Simulation summary

At the HSE06 level, Ga<sub>2</sub>MgN<sub>4</sub>Sn (I-42m) shows an atomic volume of 13 A^3/atom.
At the r2SCAN level, AgCsRbSb (P2<sub>1</sub>/m) (remark: without LO-TO splitting) shows an ω<sub>max</sub>(Γ) of 188 cm^-1.
According to LDA, MoSiTi (Ima2) has an atomic volume of 14 A^3/atom.
As measured, Al0.25Ga0.75N (alloy) has an optical gap of 4.2 eV (film, nanostructure, 10 K, approximate absorption edge, waveguide layer in GaN quantum dot heterostructure, photoluminescence excitation). At the PBEsol+D3(BJ) level, AlGa<sub>3</sub>N<sub>4</sub> (Amm2) shows a calculated energy band gap of 2.3 eV.
At the HSE06 level, AsGaInSb (P-4m2) shows an E<sub>f</sub> of -0.3 eV atom⁻¹.
According to GFN1-xTB (tight binding), W3MoSe8 (P-6m2) (remark: doubtful: it relaxed to a cell whose proportions differ from the given one's by over 8%) has an atomic volume of 19 A^3/atom.
At the PBEsol level, S<sub>2</sub>SeZn<sub>3</sub> (P3m1) (under biaxial strain of -1.5% in the (0001) plane) shows a softest optical mode frequency at q = 0 (negative if unstable) of 52.53 cm^-1, a lattice thermal conductivity at 300 K, averaged over x, y and z of 18.59 W m-1 K-1, an in-plane (⊥ c) lattice thermal conductivity at 300 K of 19.40 W m-1 K-1, a c-axis lattice thermal conductivity at 300 K of 16.98 W m-1 K-1 and an isotropic average of the lattice thermal conductivity tensor at 300 K in the absence of isotopic disorder of 19.61 W m-1 K-1.
At the LDA level, AgRbS (P6<sub>3</sub>/mmc) (remark: without LO-TO splitting) shows an ω<sub>max</sub>(Γ) of 226 cm^-1.
At the HSE06 level, MoGeO2 (C2/m) (-2% biaxial strain in the (010) plane) (remark: without LO-TO splitting) shows an ω<sub>max</sub>(Γ) of 639 cm^-1.
According to r2SCAN, AlIn<sub>4</sub>P<sub>4</sub>Sb (Imm2) (uniaxially strained by -0.75% along [010]) (remark: without LO-TO splitting) has an ω<sub>max</sub>(Γ) of 397 cm^-1.
According to r2SCAN+SOC, Na2ThSnS4 (P2/m) has a harmonic average of the effective mass of holes over crystal directions of 0.765 m_0.
According to PET-OMAD-S (machine-learned potential), AsBa<sub>4</sub>BiHg<sub>2</sub>Sb<sub>2</sub> (Pm) has an atomic volume of 35 A^3/atom.
According to PBEsol, MoNb<sub>3</sub>Ru<sub>4</sub> (P4/mmm) (remark: doubtful: the cell is unstable against strain in DFT) has an elastic stiffness constant C<sub>11</sub> of 172.8 GPa, an elastic stiffness constant C<sub>12</sub> of 392.0 GPa, an elastic stiffness constant C<sub>13</sub> of 203.8 GPa, an elastic stiffness constant C<sub>33</sub> of 392.9 GPa and an elastic stiffness constant C<sub>44</sub> of 82.27 GPa.
According to HSE06, AgCaPd<sub>2</sub>Pt<sub>2</sub> (Imm2) has an atomic volume of 18 A^3/atom.
At the BEEF-vdW level, Be<sub>3</sub>Cd<sub>3</sub>S<sub>5</sub>Te (P3m1) shows an atomic volume of 22 A^3/atom.
According to SevenNet-l3i5 (machine-learned potential), kesterite Cu<sub>2</sub>GeTe<sub>4</sub>Zn (uniaxially strained by +2% along [100]) has a strain energy per atom of 1.072 meV atom⁻¹ and a uniaxial stress σ (positive in tension) of 0.626 GPa.
According to HSE06, NbTaW<sub>2</sub> (Pm) (in the unit cell of TaW<sub>2</sub>Mo) has a calculated energy band gap of 0.0 eV.
At the PBEsol+D3(BJ)+SOC level, KRbTe (P4/nmm) shows a harmonic average of the effective mass of holes over crystal directions of 1.238 m_0.
At the HSE06 level, PbZn3Se3Te (P3m1) (remark: doubtful: it includes the strain energy of another functional's geometry) shows an E<sub>f</sub> of -0.6 eV atom⁻¹.
According to MACE-MPA-0 (machine-learned potential), HfTi2NbN4 (P3m1) has an incompressibility of 277 GPa.
In the lab, AlCuSe4Sn (tetragonal) shows a band gap of 1.9 eV. According to DD-RSH-CAM, AlCuSe<sub>4</sub>Sn (I-4) has a calculated energy band gap of 2.1 eV.
According to PBEsol, MgNiP (P4/nmm) (remark: without LO-TO splitting) has an ω<sub>max</sub>(Γ) of 351 cm^-1.
At the r2SCAN+rVV10 level, Al<sub>3</sub>RuSc<sub>3</sub>Sn<sub>2</sub> (P-62m) (remark: doubtful: it includes the strain energy of another functional's geometry) shows an E<sub>f</sub> of -0.7 eV atom⁻¹.
At the PBEsol+DMFT level, InNi<sub>4</sub>Sb (C2/m) shows a highest long-lived on-site d-electron moment in the paramagnetic (PM) phase of 0.091 μ_B, a largest instantaneous d-shell moment m<sub>inst</sub> of 0.957 μ_B and a quasiparticle mass renormalization of 1.423.
At the r2SCAN level, ZrTiV10 (C2/m) shows a density of states N(E) averaged over approximately E<sub>F</sub> ± 0.4 eV of 1.573 states/eV per atom.
According to r2SCAN+rVV10, AlSe<sub>3</sub>TeTlZn (P1) has an E<sub>f</sub> of -0.6 eV atom⁻¹.
Experimentally, HfSiO4 (amorphous) has a band gap of 6.0 eV. According to DD-PBE0, HfSiO4 (I41/amd) has a calculated energy band gap of 8.2 eV.
At the PBEsol level, Br<sub>3</sub>IPt<sub>2</sub> (P1) (under biaxial strain of -2% in the (001) plane) shows a calculated energy band gap of 1.1 eV.
At the vdW-DF2 level, Hg2SSe (P-4m2) shows an E<sub>f</sub> of -0.2 eV atom⁻¹.
According to HSE06, GeIn<sub>2</sub>S (I-42d) has an E<sub>f</sub> of -0.3 eV atom⁻¹.
At the r2SCAN level, Pt<sub>4</sub>ScYZn<sub>6</sub> (Immm) shows an E<sub>f</sub> of -0.8 eV atom⁻¹.
At the HISS level, Hf4PtZn (Cmmm) shows an atomic volume of 20 A^3/atom.